DFT results

Crystal	Symmetry	Case	Theory	Density of states N(E) averaged over approximately EF ± 0.4 eV [states/eV per atom]
intermetallic YPd₃Al₂	#194	-	mBEEF	0.395
strontium palladium germanide Sr₂Pd₃Ge	#166	neutral Pd antisite on the Ge site, 24-atom cell	GGA-PBEsol	0.378
strontium platinum boride SrPt₂B	#153	N substitutional on B, 1 in 9	r2SCAN+SOC	0.315
Ti5Ni4P4	P-1	neutral Ti vacancy (11-fold site), 26-atom cell	HSE06 hybrid DFT	0.475